C10H10AgBF4N4S [P2_12_12] by r²SCAN+rVV10 -> convex hull distance ΔE_hull 227 meV per atom, cohesive energy per atom 4.89 eV/atom, volumetric mass density 2.15 g/cm^3
Mg8IrGe2 [C2/m] by r²SCAN -> lightness (L*) 81, redness (a*) 1, CIE b* -4, colour coordinate C* (CIELAB) 4